DFT results

Compound & Symmetry & System & Theory & Mean electron effective mass [electron masses] \\
\hline
Zn3SSeTe & P3m1 & +0.75% biaxial strain in the (0001) plane & PBE & 0.09 \\